First-principles data

Q: What does RPBE on r2SCAN geometries give for an extra Sn atom in amorphous NbN (relaxed from the largest voids, mean over sites) (remark: the same calculation in r2SCAN missed its lab check; a learned potential made the glass; the glass settled further at some sites; single hops understate the barrier to diffusion)?
A: The lowest hopping barrier (single jump) is 1.76 eV.

Q: What does RPBE on r2SCAN geometries give for an extra Zn atom in amorphous Ru80P20 (relaxed from the largest voids, mean over sites) (remark: the same calculation in r2SCAN missed its lab check; a learned potential made the glass; some hops end in hardly any well; single hops understate the barrier to diffusion)?
A: The lowest hopping barrier (single jump) is 1.17 eV.

Task: estimate the PBEsol on r2SCAN geometries result for Pt_i in amorphous W₃₉Si₂₃N₃₈ (relaxed from the largest voids, mean over sites) (remark: the same calculation in r2SCAN missed its lab check; a learned potential made the glass; single hops understate the barrier to diffusion).
Answer: lowest hopping barrier (single jump) 1.54 eV and solution energy at the easiest hop's saddle against bulk Pt 1.49 eV

Task: estimate the r2SCAN result for Pt_i in amorphous Ru₅₀Zr₅₀ (relaxed from the largest voids, mean over sites) (remark: this method missed its lab check; a learned potential made the glass; single hops understate the barrier to diffusion).
Answer: lowest hopping barrier (single jump) 1.26 eV